According to r²SCAN with HSE06 band edges, Cr on Zn's site in Zn4SeS3 (space group P-43m) (an ordered alloy, in the growth that favours it most, with chemical potentials relative to the elements of -0.06 eV for Cr and -0.14 eV for Zn) (remark: not checked against measurements) has a formation energy with Fermi level at valence band top (charge +2) of -0.30 eV, a formation energy with Fermi level at valence band top (charge +1) of -0.07 eV, a formation energy with Fermi level at valence band top (charge 0) of 0.97 eV, a formation energy with Fermi level at valence band top (charge -1) of 3.31 eV, a formation energy with Fermi level at valence band top (charge -2) of 7.05 eV and a formation energy with Fermi level in mid gap of 0.97 eV. At the r²SCAN+rVV10 on rev-vdW-DF2 geometries level, an ordered monolayer of the thiol C11H25NS (R-SH → RS* + ½ H2, R = 11-aminoundecyl) on bare Rh(111) substrate (Γ = 5.36 molecules nm⁻², 1/cell) (remark: this kind of calculation missed its lab check; such changes were mostly too negative) shows a change in work function on coating of -2.19 eV. At the HSE06 level, S on Si's site next to interstitial O in diamond cubic Si (space group Fd-3m) (net spin 1 μB at charge +1 and 0 μB at charge 0, in a metastable form at charge 0) shows a transition level above valence band (+1/0) of 1.02 eV and a transition level below conduction band (+1/0) of 0.12 eV. According to harmonic transition-state theory on optB88-vdW//rev-vdW-DF2, the reaction Ir(CH2CHCHCH2)(Cp)* → Ir(CH2CHCHCH2)* + (Cp)* on Ir(111) precovered with 7.4 O per nm² (lateral cell area: 1.61 nm²) (remark: the same calculation in rev-vdW-DF2 missed its lab check on clean surfaces' barriers; any barrier to entering the layer is left out; DFT didn't follow the whole path; may be too fast, as any rise to the separated fragments isn't counted) has a log10 of the reaction probability per collision from the gas (300 °C, if the layer doesn't block it) of -3.5. According to r2SCAN, Ni on the Al site at the Σ3 (112)[1-10] symmetric tilt GB in L1_2 Al3Sc (solute concentration per unit boundary area: 0.61 nm⁻²) (remark: not checked against measurements) has a segregation energy from the same sort of site in bulk Al3Sc (negative if bound) (most stable site) of -0.21 eV. According to HSE06, a Hf-for-Si substitution adjacent to a N vacancy defect (Hf_{Si}–Vac_{N}) in beta-Si3N4 (N site surrounded by 3 Si atoms averaging 1.73 Å away, m_tot(q = +2) = 1 μB, m_tot(q = +1) = 0 μB) (remark: one charge is never the lowest (negative U); such values missed their lab check) has a relaxation energy (charge +1, from the geometry of charge +2) of 1.73 eV. According to harmonic transition-state theory on RPBE//rev-vdW-DF2, the reaction WCl5* → WCl4* + Cl* on Si-terminated tetragonal WSi2(112) precovered with 7.2 H per nm² (1.24 nm² cell) (remark: the layer rearranges into a higher form than its reference, and a lower one may exist; the surface itself rearranges; may be too fast, as any rise to the separated fragments isn't counted) has a log10 of the forward rate constant in s⁻¹ (200 °C) of 5.9, a log10 of the forward rate constant in s⁻¹ (300 °C) of 7.0 and a log10 of the forward rate constant in s⁻¹ (400 °C) of 7.8. According to r2SCAN, a Ga atom (bonded to 5 O; 3.46 Å from the defect) at interstitial H (charge +1; as a hydroxyl; nearest metals In at 2.6 Å, In at 2.7 Å, In at 2.7 Å, Ga at 2.8 Å and In at 3.0 Å) in amorphous InGaZnO_x (In/Ga/Zn molar ratio 3/2/1) (remark: such values missed their lab check; a learned potential made the glass) has a quadrupole coupling C_Q of ⁷¹Ga of 19.0 MHz and a field-gradient asymmetry η of 0.74. At the r²SCAN on HSE06 geometries level, a Si-for-B substitution (Si_{B}) in BN (space group F-43m, cubic) (charge 0, spin 1/2, about C3v symmetry, nucleus: N with 3 B at 1.58 Å and 1 Si at 1.69 Å, 1.69 Å from the atom with the most spin) (remark: this charge is never the stable one; the cell is far too small for this state) shows a quadrupole coupling eQVzz/h of ¹⁴N of -0.67 MHz and a net spin on the atom (in its Voronoi cell) of 0.007 electrons. At the optB88-vdW//rev-vdW-DF2 level, bond scission in Mo(C6H6)(CO)3* to give Mo(CO)3* and C6H6* on Mo(110) with a pre-existing CO adlayer of density 9.1 nm⁻² (lateral cell area: 1.75 nm²) (remark: the same calculation in rev-vdW-DF2 missed its lab check on clean surfaces' barriers; only an estimate, as no saddle converged) shows an activation barrier from the adsorbed reactant of 5.62 eV and an energy of the transition state relative to the gas-phase reactant of 0.95 eV. According to r2SCAN, chlorine interstitial (Cl_i) in a-In-Ga-Zn-O with In:Ga:Zn = 1:1:2 (charge -1, as a chloride ion, with Cl bonded to Zn at 2.42 Å, Ga at 2.54 Å, Zn at 2.61 Å) (remark: a learned potential made the glass) has a highest harmonic wavenumber of the defect's atoms, with the host held of 256 cm-1 and a Bader charge of that Cl of -0.69 e. At the r2SCAN level, an O atom (bonded to 3 In and 1 Ga at 1.85 to 2.52 Å) in amorphous indium gallium oxide with an atomic In:Ga ratio of 3:1 (sample 7, generated by quenching, no defect introduced) (remark: such values missed their lab check; a learned potential made the glass; the sign means little, as η is near 1) shows a quadrupole coupling C_Q of ¹⁷O of 3.20 MHz and a field-gradient asymmetry η of 0.90. At the PBEsol ΔSCF on r²SCAN+rVV10 geometries level, a C atom (in a molecule with no bond to the surface; bonded to 2 H, N and C) of intact adsorbed (3-aminopropyl)triethoxysilane on (0001)-oriented α-Al2O3 with its surface hydroxylated to 15.3 bridging OH per nm² (at a coverage of 0.73/nm²) (remark: not checked against measurements) shows a core-level C 1s binding-energy shift (relative to C bonded to 2 H, N and C in gaseous APTES) of -0.31 eV. At the r2SCAN level, Ge dissolved interstitially in a-Si:H with 10% H (charge +2 e, most stable site in each amorphous cell, cell-averaged) (remark: a learned potential made the glass; charge or spin leaves the guest in some cells) shows a net spin moment of 0.0 μB. At the LAK on r²SCAN geometries level, an In atom (neighbours O at 2.11, 2.14, 2.19, 2.24, 2.27 and 2.40 Å; nearest metal Ga at 2.93 Å; 4.45 Å from the defect) at an O vacancy holding one H (charge 0; as H on metal; the missing O was bonded to 1 In and 2 Ga; nearest metals In at 2.1 Å, Ga at 2.1 Å, Ga at 2.2 Å, Ga at 3.1 Å and In at 3.4 Å) in amorphous indium gallium oxide with an atomic In:Ga ratio of 1:1 (remark: not checked against measurements; a learned potential made the glass; the isotropic part lacks core polarization; this form is never the stable one in HSE06) shows an isotropic ¹¹⁵In hyperfine coupling of 68.9 MHz, a principal ¹¹⁵In hyperfine value (smallest in size) of 66.5 MHz, a principal ¹¹⁵In hyperfine value (middle in size) of 66.7 MHz and a principal ¹¹⁵In hyperfine value (largest in size) of 73.4 MHz. According to r2SCAN, the recoil ejection of O from the surface of uncovered alpha-MoO3(010) surface (oxygen at a depth of 1.95 Å from the slab's highest atom, attached through 2 O–Mo bonds, recoiling perpendicularly outward, 0 K, 1.29 nm² cell) (remark: not checked against measurements) has a frozen-atom removal energy (to take neutral O far away with every atom frozen) of 7.17 eV. According to ωB97X-D3(BJ), the vapor-phase exchange reaction [Al(N(CH3)2)3] + Si2H6 → [AlH(N(CH3)2)2] + CH3N(CH3)SiH2SiH3 has a reaction entropy at 298 K and 1 bar of 39.1 J/(mol K) and a zero-point contribution to the reaction enthalpy of -0.4 kJ/mol. According to HSE06 on r²SCAN geometries, an O atom (bonded to 1 In, 1 Ga and 2 Zn; 3.59 Å from the defect) at an O vacancy holding one H (charge -1; as H on metal; the missing O was bonded to 2 Ga and 2 Zn; nearest metals Ga at 1.6 Å, Zn at 1.7 Å, Zn at 2.0 Å, Ga at 2.5 Å and Zn at 3.4 Å) in amorphous InGaZnO4 generated with a cooling rate of 3 K/ps (remark: such values missed their lab check; a learned potential made the glass; it may ionize in a larger cell; metals trap two of the electrons, and in HSE06 such forms are almost never as stable as charge +1; the sign means little, as η is near 1) has a quadrupole coupling C_Q of ¹⁷O of -1.96 MHz. According to r2SCAN, a Zn atom (bonded to 4 O at 1.95 to 2.07 Å) in amorphous In-Ga-Zn oxide (In:Ga:Zn = 4:1:1) (defect-free, quenched sample 5) (remark: such values missed their lab check; a learned potential made the glass) has a quadrupole coupling C_Q of ⁶⁷Zn of 26.7 MHz and a field-gradient asymmetry η of 0.48. According to rev-vdW-DF2, AlCl3F* → AlCl3* + F* on Al/Ru-terminated RuAl(110) (remark: DFT didn't follow the whole path) has a Al-F distance in the transition state (breaking bond) of 2.20 Å, a magnitude of the transition state's imaginary frequency (rigid slab) of 88 cm-1, a net Bader charge on the adsorbate in the transition state of -0.91 e and a zero-point correction to the forward barrier of -0.04 eV. At the G0W0@ωB97X-D3(BJ)//ωB97X-D3(BJ) level, gaseous TaCl4(OH) (name: tetrachloro(hydroxo)tantalum) (remark: not checked against measurements) shows a binding energy of occupied level 13 (counted from the highest, with levels of like energy grouped) of 24.8 eV, a binding energy of occupied level 14 (counted from the highest, with levels of like energy grouped) of 25.3 eV and a binding energy of occupied level 15 (counted from the highest, with levels of like energy grouped) of 31.9 eV. At the rev-vdW-DF2//r²SCAN+rVV10 level, the ligand transfer F* + Al(NMe2)3 → NMe2* + AlF(NMe2)2, which hands NMe2 to the added Al atom (originally bonded to 5 F) on α-AlF3(01-12) with one added AlF3 unit (1.92 nm² cell) (remark: not checked against measurements) shows an energy of the most strongly bound state found (relative to the separated reactants) of -2.65 eV. According to PBEsol ΔSCF on r²SCAN+rVV10 geometries, a Si atom (bonded to H, and to 2 Si and 2 Ti of the surface) of intact adsorbed SiH3 on pristine (001) facet of C54-type TiSi2 (at a coverage of 0.64/nm²) (remark: its lab check passed, but had no case like this; the thin slab distorts; the surface is metastable, as it has a lower form) has a core-level Si 2p3/2 binding energy (from the Fermi level, calibrated to one measured line) of 100.08 eV and a core-level Si 2p3/2 binding-energy shift (relative to the substrate's own line) of 0.92 eV. According to LAK on r²SCAN geometries, crystalline silicon (Fd-3m) with 3.9×10²⁰ cm⁻³ of zinc impurities occupying 0.781% of the lattice sites (periodic dopants in charge state q = 0, undoped lattice parameters from r2SCAN, w/o SOC) (remark: not checked against measurements; its carriers are neither clearly free nor bound; the valence band edge is ill-defined) has a calculated mean energy of the minority-spin impurity band in the gap (above the valence band edge) of 0.14 eV, a calculated bottom of the minority-spin impurity band in the gap (above the valence band edge) of -0.03 eV, a calculated top of the minority-spin impurity band in the gap (above the valence band edge) of 0.31 eV, a filling of the minority-spin impurity band in the gap of 33 %, a share on Zn of the minority-spin impurity band in the gap of 15 % and a share on Zn's neighbors of the minority-spin impurity band in the gap of 26 %. At the transition-state theory with Eckart tunneling on r²SCAN-D4//ωB97X-D3(BJ) level, the metathesis reaction SiBr4 + GeH4 → SiHBr3 + GeH3Br in the gas phase (remark: not checked against measurements) shows a log10 of the rate constant in cm³ molecule⁻¹ s⁻¹ (100 °C, high-pressure limit) of -38.4, a log10 of the rate constant in cm³ molecule⁻¹ s⁻¹ (200 °C, high-pressure limit) of -33.1, a log10 of the rate constant in cm³ molecule⁻¹ s⁻¹ (300 °C, high-pressure limit) of -29.5 and a log10 of the rate constant in cm³ molecule⁻¹ s⁻¹ (400 °C, high-pressure limit) of -27.0. According to r²SCAN+rVV10 on rev-vdW-DF2 geometries, an ordered monolayer of the alcohol C4H10O (R-OH → RO* + ½ H2, R = butyl) on bare Pt(111) substrate (Γ = 4.28 molecules nm⁻², 2/cell) (remark: this kind of calculation missed its lab check; such changes were mostly too negative) has a change in work function on coating of -0.97 eV. At the HSE06 on r²SCAN geometries level, a Zn atom (bonded to 5 O; to 4 O without the defect; 3.89 Å from the defect) at an O vacancy holding two H (charge 0; as two H on metals; the missing O was bonded to 3 In and 1 Ga; nearest metals Ga at 1.8 Å, In at 2.3 Å, In at 2.4 Å, In at 2.5 Å and In at 3.6 Å) in amorphous In-Ga-Zn oxide (In:Ga:Zn = 10:1:1) (remark: such values missed their lab check; a learned potential made the glass; includes a lasting rearrangement of the glass) shows a quadrupole coupling C_Q of ⁶⁷Zn of 18.2 MHz. According to r²SCAN with HSE06 band edges, a Pd-for-Ga substitution (Pd_{Ga}) in gallium phosphide (GaP) (remark: a further charge may be stable) has a highest stable charge of 0.00 e. At the HSE06 on r²SCAN geometries level, an O atom (bonded to 4 Zn at 1.95 to 2.07 Å) in amorphous InGaZnO_x (In/Ga/Zn molar ratio 5/1/6) (sample 5, generated by quenching, no defect introduced) (remark: such values missed their lab check; a learned potential made the glass) shows a quadrupole coupling C_Q of ¹⁷O of 2.11 MHz. At the r2SCAN level, an O vacancy with added F near the interface of amorphous La2O3 on amorphous SiO2 (1.8 Å into the amorphous La2O3 from interface 1) (remark: one site in one model; the glass itself may hold the carrier; a lower electronic state wasn't relaxed; includes a wider rearrangement of the stack; the same calculation in HSE06 missed its lab check) shows a transition level above valence band of amorphous La2O3 (+1/-1) of 3.56 eV. According to optB86b-vdW on r²SCAN geometries, Sb on Si's site in Ti5Si3 (space group P63/mcm) (remark: not checked against measurements) has a solution energy (against bulk Sb and bulk Si) of 0.95 eV. At the r²SCAN+rVV10 level, monoclinic (P21/c) ZrO2 with La on 6.25% of the cation sites and Nb on 6.25% of the cation sites (clamped to the polar phase's (001) plane at +2% biaxial strain, in its own lowest orientation, one quasi-random Zr28La2Nb2O64 cell) (remark: not checked against measurements) shows an energy relative to the polar Pca21 film of -44.5 meV per formula unit.